crystal & system & method & remark & result \\
\hline
tungsten diffusing along a symmetric Σ3 (112)[1$\bar{1}$0] tilt grain boundary in BCC molybdenum & - & DFT (r2SCAN) & this method missed its lab check & substitutional W energy relative to the most stable W site there 0.00 eV; energy of the W–vacancy pair on the Mo lattice sites above the W ground-state configuration there 2.69 eV \\
W diffusion along the coincidence interface of Ru(0001) with two sheets of graphene & matched at 13:16 surface cells, rotated by 13.9°, graphene strained by -1% and -1% & RPBE+D4 & the same calculation in r2SCAN missed its lab check; an idealized interface; its electronic state is unsure; its dispersion energy is unsure & substitutional W energy relative to the most stable W site there 0.00 eV; energy of the W–vacancy pair on the Ru lattice sites above the W ground-state configuration there 1.35 eV \\